Simulation summary

HISS predicts that a Ga vacancy with added H near the interface of SiO2 on the polar faces of GaN (3.3 Å inside GaN from interface 1, SiO2/GaN on the (0001) Ga face) (remark: one site in one model; a metastable level in HSE06; the defect moves or rebonds away from this site; the same calculation in HSE06 missed its lab check) has a Fermi level position above the GaN VBM where the stable charge state changes between +3 and +2 of 1.40 eV.

HISS predicts that an N vacancy with added H and F near the interface of Si3N4 on the polar faces of GaN (1.4 Å inside GaN from interface 1, Si3N4/GaN on the (0001) Ga face) (remark: one site in one model; the same calculation in HSE06 missed its lab check) has a Fermi level position above the GaN VBM where the stable charge state changes between +3 and +1 of 2.48 eV.

HISS predicts that an N vacancy with added 2 H near the interface of pseudomorphic Al0.25Ga0.75N on GaN(0001) (1.0 Å into the Al0.25Ga0.75N from interface 1, the Ga face, (0001), of GaN against Al0.25Ga0.75N) (remark: one site in one model; a metastable level in HSE06; the same calculation in HSE06 missed its lab check) has a Fermi level position above the GaN VBM where the stable charge state changes between +3 and +2 of 2.75 eV, a Fermi level position above the GaN VBM where the stable charge state changes between +2 and +1 of 0.01 eV, a Fermi level position above the GaN VBM where the stable charge state changes between +1 and 0 of 3.93 eV and a Fermi level position above the GaN VBM where the stable charge state changes between 0 and -1 of 3.76 eV.

HSE06 predicts that N replacing O near the interface between an Al2SiO5 overlayer and GaN(0001) (a-Al2SiO5 on Ga-face GaN(0001), interface 1, 0.8 Å into the a-Al2SiO5, 2 Al + 1 Ga neighbours) (remark: one site in one model; a metastable level; not converged with the cell's size; this method missed its lab check) has a Fermi level position above the GaN VBM where the stable charge state changes between +2 and +1 of 1.73 eV, a depth of the (+2/+1) level below the GaN conduction band minimum of 1.48 eV, a (+2/+1) charge transition level above the VBM of amorphous Al2SiO5 of 2.53 eV, a conduction band minimum of amorphous Al2SiO5 minus the (+2/+1) charge transition level of 3.19 eV, a Fermi level position above the GaN VBM where the stable charge state changes between +1 and 0 of 0.78 eV and a depth of the (+1/0) level below the GaN conduction band minimum of 2.43 eV.